Compound; Symmetry; System; Functional; Remark; Substitution energy [eV]
Nb2TaTiN4; P3m1; Bi-for-Ta substitution (Bi(Ta)), substitution level 1/4; r2SCAN+SOC; doubtful: it includes the strain energy of another functional's geometry; 7.9
corundum-type indium(III) oxide; R-3c; Ce-for-In substitution (Ce(In)), substitution level 1/12; PBEsol; doubtful; -4.1
TiSnSe4; P-3m1; Nb substituting for Ti, under +1% of biaxial strain in the (0001) plane, 1 in 4; r2SCAN; doubtful: it includes the strain energy of another functional's geometry; 1.1
ordered CdS0.6Se0.2Te0.2; R3m; I-for-Te substitution (I(Te)), substitution level 1/4; r2SCAN; doubtful: it includes the strain energy of another functional's geometry; 0.5
ordered Hf0.5Ti1.5N; Amm2; As-for-N substitution (As(N)) (next to 1 Hf and 5 Ti), substitution level 1/8; PBEsol; -; 4.3
SnBi2PbO6; R3; La-for-Bi substitution (La(Bi)) (site 2 of 2), substitution level 1/8; LDA; -; -5.7
Sr2TiTaO6; P4/mmm; Sn substituting for Ti, 1 in 4; PBE; -; 5.6
GeSi2N4; Cc; Al-for-Ge substitution (Al(Ge)), substitution level 1/4; PET-OMat-S (machine-learned potential); -; -1.7
MoNbSSe3; P3m1; In-for-Mo substitution (In(Mo)) (next to 6 Se), substitution level 1/6; MACE-MPA-0 (machine-learned potential); doubtful: it includes the strain energy of another functional's geometry; 3.3
Bi2FeAlO6; R3; Si substituting for Al, 1 in 4; PBEsol; -; 0.6
InSb3Te6; R3m; I substituting for Te (site 2 of 6), 1 in 24; r2SCAN+D3(BJ); -; -0.1
In3P2Sb; P3m1; Ge-for-Sb substitution (Ge(Sb)), biaxial ε_∥ = +2% in (0001) ({111} in cubic indices), 1/4 substitution; MACE-MPA-0 (machine-learned potential); -; 0.3
ordered Zr0.25Ti0.75N; Pm-3m; Pb-for-Zr substitution (Pb(Zr)), substitution level 1/4; rev-vdW-DF2; doubtful: it includes the strain energy of another functional's geometry; 8.9
tantala; Pbam; As-for-O substitution (As(O)) (site 1 of 3), substitution level 1/20; PBEsol; -; 5.5
ordered MoS0.5SeTe0.5; P3m1; P-for-Te substitution (P(Te)), substitution level 1/4; optB86b-vdW; doubtful: it includes the strain energy of another functional's geometry; 0.1
cubic cesium lithium molybdate; -; Mg-for-Li substitution (Mg(Li)), substitution level 1/4; r2SCAN+rVV10; -; 0.9
3R-silver indium oxide; -; P-for-O substitution (P(O)), substitution level 1/14; PBE+D3(BJ); doubtful: it includes the strain energy of another functional's geometry; 4.3
Y4LaN5; R-3m; O-for-N substitution (O(N)) (site 2 of 3), substitution level 1/15; MACE-MPA-0 (machine-learned potential); -; -3.6
ordered Sc0.4In0.4Ga0.2N; R3m; O-for-N substitution (O(N)) (next to 3 In and 3 Sc), substitution level 1/20; PBE; doubtful: it includes the strain energy of another functional's geometry; -2.5
BaLiP; P31m; C-for-P substitution (C(P)) (next to 3 Ba and 6 Li), substitution level 1/9; LDA; doubtful: it includes the strain energy of another functional's geometry; 5.4
CuAu-ordered AlInAs2; P-4m2; Ga substituting for In, 1 in 8; LDA; doubtful: it includes the strain energy of another functional's geometry; -0.2
TaRuCo2; P4/mmm; Pd substituting for Ru, 1 in 8; MACE-MPA-0 (machine-learned potential); -; -0.2
AlGaGeO5; Pc; Sn-for-Ga substitution (Sn(Ga)) (6-fold site), substitution level 1/4; MACE-MPA-0 (machine-learned potential); -; 1.3
NbSn2S6; P-3m1; Se substituting for S (site 1 of 3), 1 in 24; MACE-MPA-0 (machine-learned potential); doubtful: it includes the strain energy of another functional's geometry; 0.2